Calculated properties

Q: What does DFT (PBE) give for PdNi intermetallic [R-3m] (-1% uniaxial strain along [11-20])?
A: The volume is 13 Å³ per atom.

Q: What does MACE-MPA-0 (machine-learned potential) give for CoPt2NiSi4 (cobalt platinum nickel silicide) [Pm] (+6.75% shear strain between [001] and [010])?
A: The energy relative to the unstrained cell is 18.30 meV/atom and the shear stress is 6.320 GPa.

Q: What does HSE06 hybrid DFT give for Al4Se3S [P3m1]?
A: The calculated band gap is 1.9 eV.

Q: What does DFT (PBEsol) give for potassium metaantimonate [Pnma] (-1.2% biaxial strain in the (100) plane)?
A: The energy relative to the unstrained cell is 4.080 meV/atom and the mean in-plane stress, positive in tension is -4.117 GPa.

Q: What does MACE-MPA-0 (machine-learned potential) give for 24R-silicon carbide (+1.2% biaxial strain in the (0001) plane)?
A: The energy relative to the unstrained cell is 5.349 meV/atom and the mean in-plane stress, positive in tension is 6.646 GPa.

Task: estimate the GFN1-xTB (tight binding) result for In3AlN4 (indium aluminum nitride) [C2/m] (+1% uniaxial strain along [010]).
Answer: energy relative to the unstrained cell 0.667 meV/atom and uniaxial stress, positive in tension 1.591 GPa

Q: What does DFT (PBE) give for LuFe5Al7 intermetallic [Imm2]?
A: The volume is 14 Å³ per atom.

Task: estimate the rev-vdW-DF2 result for FePS3 [C2/m] (-1.2% biaxial strain in the (001) plane) (remark: not the ground state).
Answer: net magnetic moment 0.0 μB per atom

Q: What does r2SCAN+D3(BJ) give for α-AuO2F6 (+4.5% biaxial strain in the (001) plane, other dimensions held)?
A: The energy relative to the unstrained cell is 3.858 meV/atom and the mean in-plane stress, positive in tension is 1.748 GPa.

Task: estimate the DFT-LDA result for Cd6S2SeTe3 [Cm].
Answer: shortest distance from S to its first shell of neighbours 2.502 Å and longest distance from S to its first shell of neighbours 2.550 Å

Task: estimate the GFN1-xTB (tight binding) result for wurtzite gallium phosphide [P6_3mc] (+1.2% shear strain between [11-20] and [0001]).
Answer: energy relative to the unstrained cell 0.320 meV/atom and shear stress 0.382 GPa

Q: What does DFT (PBEsol) give for a sheet of BiVBr6?
A: The largest spin moment on one atom is 1.875 μB.